Within optB88-vdW, a (001) film of GeO2 (about 9 Å thick) is found to have a calculated band gap of 0.51 eV.
A neutral missing cadmium atom in wurtzite CdO (-1% biaxial strain in the (0001) plane, 36-atom supercell) was studied in SCAN, where its net spin moment of the cell equals 1.964 μB and its largest spin moment on one atom equals 0.278 μB.
Within DFT-PBE, a (100)-oriented ZrFe2Si2 surface (No. 139) (7.6 Å thick) (remark: doubtful) is found to have a density of states within about 0.2 eV of the Fermi level of 0.916 states/eV per atom.
Within DFT-PBE, W2NbSi6 (No. 12) is found to have an energy of formation of -0.39 eV/atom.